Computed values

- h-BN, chlorine-on-nitrogen substitution: r²SCAN+rVV10 dNN(Cl–B) at q = +2 1.88 Å, off-center distance of the Cl dopant, charge state +2 0.81 Å, dNN(Cl–B) at q = +1 1.87 Å, off-center distance of the Cl dopant, charge state +1 1.08 Å, dNN(Cl–B) at q = 0 1.83 Å, off-center distance of the Cl dopant, charge state 0 1.38 Å